Calculated properties

AgAlSiTe4 (space group I-4) | PET-OMAD-S (machine-learned potential) | compression modulus: 33 GPa
Li2Ga2SSe3 (space group C2, #5) | PBEsol | compression modulus: 40 GPa
NbRu4Mo (space group P-6m2, #187) | PET-OMat-S (machine-learned potential) | compression modulus: 261 GPa
Na2AlInH8 (space group Amm2, #38) | PET-OMat-S (machine-learned potential) | compression modulus: 12 GPa
Nb4TaC2N3 (space group P-6m2, #187) | PBEsol | compression modulus: 319 GPa
MgZn4Te5 (space group I-4) | PBEsol | compression modulus: 47 GPa
Sr4In6O12Te (space group I-43m) | MACE-MPA-0 (machine-learned potential) | compression modulus: 54 GPa
ScPdAs (space group Pnma, #62) | PBEsol | compression modulus: 137 GPa